DFT results

Ti2Nb3N5 (C2/m), (001) surface, 9.7 Å film by r²SCAN+SOC -> DOS within ~0.2 eV of EF 0.366 states/eV per atom
monoclinic Mg2Pd2Ga3 (001) surface (C2/m), slab thickness = 18.6 Å by r²SCAN+SOC -> DOS within ~0.2 eV of EF 0.320 states/eV per atom
tetragonal AgCu3 (110) surface (P4/mmm), slab thickness = 9.5 Å by HSE12 -> DOS within ~0.2 eV of EF 0.199 states/eV per atom
tetragonal MnFe2Ni (P4mm) by DFT-PBEsol (remark: doubtful) -> DOS within ~0.2 eV of EF 1.123 states/eV per atom, average vF 2.795 10⁵ m/s, DOS spin polarization near EF 24.93 %, max. atomic spin moment ms 1.983 Bohr magnetons